Computed values

Task: estimate the r2SCAN+rVV10 result for C9H10N4O2 (P-1).
Answer: mean Bader basin volume (C) 8.8 Å³, mean Bader basin volume (H) 6.0 Å³, mean Bader basin volume (O) 16.6 Å³ and mean Bader basin volume (N) 13.8 Å³

Q: What does HSE06 give for Tl2SrTa2O7 (thallium strontium tantalum oxide) (I4/mmm)?
A: The computed least direct gap is 3.69 eV, the computed band gap with spin-orbit coupling is 3.01 eV and the computed least direct gap with spin-orbit coupling is 3.66 eV.

Task: estimate the r2SCAN+U result for CsZnVP6O18 (P1).
Answer: magnetisation 0.058 T

Q: What does HSE06 give for NiV2F12 (P-1)?
A: The computed band gap is 3.3 eV.